First-principles data

U2Ir2In [P4/mbm] / PBEsol / density of states within about 0.4 eV of the Fermi level 2.257 states/eV per atom / spin polarisation near the Fermi level 23.43 % / largest spin moment on one atom 0.445 μB
HfFeAl5 [P4/mmm], cobalt-for-iron substitution (Co_Fe), on 1 of 4 sublattice sites / PBEsol / density of states within about 0.4 eV of the Fermi level 0.383 states/eV per atom
CaMgSn6 [P4/mmm] / BEEF-vdW / density of states within about 0.4 eV of the Fermi level 0.467 states/eV per atom
MoRu5Al4 [P4/mmm], cadmium-for-aluminum substitution (Cd_Al) (8-fold site), on 1 of 16 sublattice sites / PBEsol / density of states within about 0.4 eV of the Fermi level 0.737 states/eV per atom
BaAu2GeSn [P4/nmm], neutral native barium interstitial (Ba_i), 30-atom supercell / PBEsol / density of states within about 0.4 eV of the Fermi level 0.391 states/eV per atom
Cu6ZnGa [P-6m2] / r²SCAN / density of states within about 0.4 eV of the Fermi level 0.280 states/eV per atom
Ti8MoSi3C3 [Cm], middle dopant–dopant configuration / HSE06 / density of states within about 0.4 eV of the Fermi level 0.390 states/eV per atom
Ga3AlN3As [Cm], neutral F interstitial, 32-atom cell / HSE06 / density of states within about 0.4 eV of the Fermi level 0.045 states/eV per atom
Zr3Nb2Ge3 [P63/mcm], gallium-for-germanium substitution (Ga_Ge), on 1 of 12 sublattice sites / r2SCAN+SOC / density of states within about 0.4 eV of the Fermi level 0.532 states/eV per atom
WCr4Ga [F-43m], lead-for-gallium substitution (Pb_Ga), on 1 of 4 sublattice sites / WC / density of states within about 0.4 eV of the Fermi level 0.815 states/eV per atom
BaZn2Si2 [I4/mmm], neutral antisite silicon on the zinc sublattice (Si_Zn), 25-atom supercell / r²SCAN / density of states within about 0.4 eV of the Fermi level 0.218 states/eV per atom
HfFeNiSi2 [I-4m2], zinc-for-silicon substitution (Zn_Si), on 1 of 10 sublattice sites / SG4 / density of states within about 0.4 eV of the Fermi level 0.615 states/eV per atom
CaTi2O4 [Cmcm] / MGGAC / density of states within about 0.4 eV of the Fermi level 0.408 states/eV per atom
Sc5Ru4Rh [P4/mmm] / r2SCAN+SOC / density of states within about 0.4 eV of the Fermi level 0.727 states/eV per atom
B2 ruthenium monosilicide, lithium-for-silicon substitution (Li_Si), on 1 of 16 sublattice sites / LDA / density of states within about 0.4 eV of the Fermi level 0.247 states/eV per atom
CeRh2Si2 [I4/mmm] / LDA / density of states within about 0.4 eV of the Fermi level 1.872 states/eV per atom / spin polarisation near the Fermi level 13.94 % / largest spin moment on one atom 0.181 μB [experimental value: ordered moment = 1.8 μB (for Ce)]